Calculated properties

the reactant complex of the gas-phase ligand exchange NiCl2 + Si2H6 → NiHCl + SiH3SiH2Cl, triplet; ωB97X-D3(BJ); Ni-Cl distance (bond that the reaction breaks) 2.19 Å; Ni-Cl Mayer bond order (bond that the reaction breaks) 0.84; Si-H distance (bond that the reaction breaks) 1.53 Å; Si-H Mayer bond order (bond that the reaction breaks) 0.71; Ni-H distance (bond that the reaction forms) 1.84 Å; Ni-H Mayer bond order (bond that the reaction forms) 0.25
gaseous NiCl2⁺, doublet, cation of: nickel dichloride; ωB97X-D3(BJ) (remark: a ground state's spin is unsure); Ni-Cl distance (center to ligand) 2.132 Å; Cl-Ni-Cl angle 75 degrees
gaseous NiCl2(C2H4), name: dichloro(ethylene)nickel; ωB97X-D3(BJ); Ni-Cl distance (center to ligand) 2.122 Å; Ni-C distance (center to ligand) 2.359 Å; C2H4-Ni-Cl angle 100 degrees; Cl-Ni-Cl angle 159 degrees
gaseous NiCl2(AsH3); PBE0-D3(BJ); Ni-Cl distance (centre to ligand) 2.111 Å; Ni-As distance (centre to ligand) 2.432 Å; intrinsic atomic orbital charge on the central Ni 1.07 e; Bader charge on the central Ni 0.97 e